Simulation summary

| Compound | Space group | System | Method | Remark | Highest phonon wavenumber at q = 0 (without LO–TO splitting) [cm^-1] |
|---|---|---|---|---|---|
| Tl$_{2}$Ga$_{2}$AlAs$_{5}$ | R3m | constrained to the Tl$_{2}$Ga$_{2}$AlSb$_{5}$ lattice | PET-OMAD-S (machine-learned potential) | without LO-TO splitting | 285 |